First-principles data

Crystal, Symmetry, System, Functional, Remark, Result
α-quartz silicon dioxide, -, "(F_O–F_O) defect complex, charge +1, spin 1/2, about C1 symmetry, nucleus: O with 2 Si at 1.58 to 1.64 Å, 3.38 Å from the atom with the most spin", PBEsol on HSE06 geometries, this charge is never the stable one, ¹⁷O Fermi contact term -59.3 MHz; electron–nuclear dipolar coupling constant T for ¹⁷O (A∥ = A_iso + 2T) -5.46 MHz; ¹⁷O quadrupole coupling constant -5.78 MHz; ∫(ρ↑ − ρ↓) dV over the atom's Voronoi cell 0.045 electrons
a-Ga2O3, -, "O atom (bonded to 4 Ga; to 3 Ga without the defect; 3.76 Å from the defect) at interstitial H (charge -1; as a hydroxyl; nearest metals Ga at 2.2 Å, Ga at 2.7 Å, Ga at 3.0 Å, Ga at 3.2 Å and Ga at 3.3 Å)", r2SCAN meta-GGA, "not checked against measurements; a learned potential made the glass; metals trap two of the electrons, and in HSE06 such forms are almost never as stable as charge +1; includes a lasting rearrangement of the glass; without the cell's charged background, about 0.2 eV higher per unit of positive charge; with the core hole its sign may differ", "initial-state O 1s core-level binding energy shift relative to the O average in the defect-free film -0.51 eV; O 1s BE shift (initial state only, same atom, defective minus pristine) -0.09 eV"
monoclinic zirconium oxide, -, "point defect Re_Zr, overall spin moment 2 μB when the defect charge is -1, 1 μB when it is -2, metastable arrangement when it is -1", DD-r2SCAN, one charge is never the lowest (negative U); the spin is unsure, transition level ε(1−/2−) measured from the VBM 5.28 eV; transition level ε(1−/2−) measured down from the CBM 0.73 eV
gas-phase reaction Ti(MeCp)(OMe)3 → Ti(MeCp)(OMe)2 + OMe, -, -, ωB97M(2)//PBE0-D3(BJ), not checked against measurements, "bond dissociation enthalpy, ΔH_298 361.8 kJ mol⁻¹"
gas-phase ion-pair formation e⁻ + SnMe3(CF3) → SnMe3⁺ + CF3⁻ + e⁻, -, -, PBE0-D3(BJ)//ωB97X-D3(BJ), not checked against measurements, thermochemical reaction threshold ΔE(0 K) 7.68 eV
bare TiN(100), -, "bis(ethylcyclopentadienyl)ruthenium adsorbed on a full inhibitor layer of aniline (bound by aniline → C6H6N* + ½ H2; 4.5 per nm²), 1.78 nm² cell", rev-vdW-DF2//r2SCAN+rVV10, not checked against measurements, "adsorption energy for molecular (undissociated) adsorption, negative if favorable -0.50 eV"
"substrate-free Hf0.5Zr0.5O2 film with a thickness of 2 cation layers, cut parallel to the (100) plane of the polar Pca21 crystal", -, "polar axis along c, alternating Hf and Zr planes, clean surfaces labeled by the as-cut polarization", HSE06 on r2SCAN+rVV10 geometries, "not checked against measurements; the film left that phase as it relaxed, and what it became depends on the search", "surface excess energy per unit area relative to the parent crystal, averaged over both sides 1.251 J/m²; excess energy over the monoclinic bulk crystal (space group P21/c) 1062.4 meV per cation; E_vac at the face with positive polarisation charge referenced to E_vac at the face with negative polarisation charge 0.00 eV"
rhombohedral Y2Rh3Ge, #166, -, RPBE + Boltzmann transport, the same calculation in r2SCAN missed its lab check, "phonon-limited electrical resistivity along a at 673 K 103 μΩ-cm; electrical resistivity due to phonon scattering at 673 K, current along c 41.6 μΩ-cm; directionally averaged electron-phonon resistivity at 673 K 69.0 μΩ-cm"
dissociation of adsorbed BO into adsorbed B and adsorbed O on Si-terminated RhSi(011) with the MnP structure (b < a < c setting), -, -, rev-vdW-DF2, not checked against measurements, Δ_rE for separately adsorbed species 2.38 eV
P in place of one Mo atom 4.1 Å below the Si-terminated Mo3Si(110) surface, -, -, BEEF-vdW on rescaled rev-vdW-DF2 geometries, the same calculation in rev-vdW-DF2 missed its lab check on pure metals, ΔE for host + PH3(g) → host with P in place of one Mo + 3/2 H2(g) + Mo(s) 0.85 eV
process SnH3(CF3)(g) + e⁻ → SnH2(CF3)(g) + H⁺(g) + 2e⁻, -, -, B2GP-PLYP-D3(BJ)//ωB97X-D3(BJ), not checked against measurements, thermochemical reaction threshold ΔE(0 K) 16.73 eV
the gas-phase dissociative electron attachment e⁻ + B(SiMe3)Cl2 → BCl2 + SiMe3⁻, -, -, r2SCAN-D4//ωB97X-D3(BJ), not checked against measurements, thermochemical reaction threshold ΔE(0 K) 2.83 eV
"amorphous MoO3 slab with a surface OH density of 4.1 per nm², modeling the native oxide on molybdenum", -, "reaction MoCl5 → MoCl4* + Cl* at a full inhibitor layer of butanethiol (bound by BuSH + OH* → C4H9S* + H2O; 4.1 per nm²), 1.46 nm² periodic slab model", HSE06-D3(BJ)//r2SCAN+rVV10, "not checked against measurements; a product has no bond to the surface, and might desorb; a surface atom is drawn up, over an unknown barrier; includes a rearrangement of the surface; its electronic state is in doubt; may be too low, as electrons probably enter the slab's coarsely sampled conduction band; one patch of a glass that a learned potential made; other bonds change too", reaction energy from the separated reactants to the adsorbed products -0.15 eV
"InGaZnO4 (amorphous, low density, 5.24 g/cm³)", -, "O atom (bonded to 2 Ga and 1 Zn at 1.83 to 1.98 Å), melt-quench model no. 7, without defects", r2SCAN with semicore states, such values missed their lab check; a learned potential made the glass, NQCC C_Q for ¹⁷O 5.65 MHz
H-terminated Si(110) (one H per top Si atom) with 1.6 H per nm² additionally adsorbed, -, "removal of one surface atom as SiH4(g), in-plane supercell area: 1.25 nm2", rev-vdW-DF2//r2SCAN+rVV10, "not checked against measurements; a rebuilt layer, which a real surface needn't reach; an upper bound", "lowest-energy removal cost among the sites examined, any ligands taken off the surface 2.20 eV"
amorphous SiBCN with 8% H (modelled as Si28B24N54C8H10), -, "reaction B-N + HF → B-F + H-N of one molecule with one B-N bond, at one 1.46 Å bond picked as typical, with the attacked B bonded to 3 N, and the leaving N to 1 B and 2 Si at angles of 81° and 83° to the bond", r2SCAN on r2SCAN+rVV10 geometries, the same calculation in r2SCAN+rVV10 missed its lab check on reaction energies; the glass is a bond-switching model; other bonds change too; this glass's gap and easiest reactions may be those of defects, overall reaction energy from the free gas molecule and guest-free glass to the product (negative if downhill) -0.91 eV